First-principles data

Compound & Symmetry & Functional & Result & measured \\
\hline
BaSrHg2O4 & Pnnm & r2SCAN meta-GGA & volumetric mass density 6.53 g/cm^3; energy above the lowest-energy combination of other phases 9 meV per atom; E_coh 3.82 eV atom⁻¹ & - \\
Ba2Ni3O8 & R-3m & r²SCAN+U & volumetric mass density 5.57 g/cm^3; energy above the lowest-energy combination of other phases 266 meV per atom & - \\
CCaMn & P4_2/nnm & r2SCAN meta-GGA & volumetric mass density 3.39 g/cm^3; energy above the lowest-energy combination of other phases 203 meV per atom; E_coh 4.26 eV atom⁻¹; electronic DOS g(EF) 0.37 per eV per atom & - \\
YNb3O6 & P6322 & DFT (PBE) & volumetric mass density 5.95 g/cm^3; energy above the lowest-energy combination of other phases -36 meV per atom; E_coh 7.13 eV atom⁻¹ & - \\
B6CaFe2 & Immm & r2SCAN meta-GGA & volumetric mass density 4.49 g/cm^3; energy above the lowest-energy combination of other phases 43 meV per atom; E_coh 5.75 eV atom⁻¹; electronic DOS g(EF) 0.17 per eV per atom & - \\
PdZr3 & I-42m & r2SCAN meta-GGA & volumetric mass density 7.51 g/cm^3; E_coh 5.62 eV atom⁻¹; electronic DOS g(EF) 0.95 per eV per atom & - \\
SiB6 & R-3m & DFT (PBE) & volumetric mass density 2.37 g/cm^3; energy above the lowest-energy combination of other phases 78 meV per atom; E_coh 5.95 eV atom⁻¹; electronic DOS g(EF) 0.51 per eV per atom & SiB6 (orthorhombic, Pnnm): density 2.43 g/cm³ (300 K, pycnometric) \\
ReF4 & C2/m & r2SCAN meta-GGA & volumetric mass density 5.41 g/cm^3; E_coh 4.37 eV atom⁻¹ & ReF4 (phase not stated): density 7.49 g/cm³ \\
Au2HgIn3 & Pn-3m & r2SCAN meta-GGA & volumetric mass density 11.01 g/cm^3; energy above the lowest-energy combination of other phases 21 meV per atom; E_coh 2.65 eV atom⁻¹; electronic DOS g(EF) 0.32 per eV per atom & - \\
CuMg4Ni2O8 & P-1 & r2SCAN meta-GGA & volumetric mass density 4.66 g/cm^3; E_coh 4.88 eV atom⁻¹ & - \\
F2Nb & P4_2/mnm & r2SCAN meta-GGA & volumetric mass density 4.86 g/cm^3; E_coh 4.99 eV atom⁻¹ & - \\
CaLiSb & Pnma & DFT (PBE) & volumetric mass density 3.78 g/cm^3; energy above the lowest-energy combination of other phases -110 meV per atom; E_coh 3.02 eV atom⁻¹ & - \\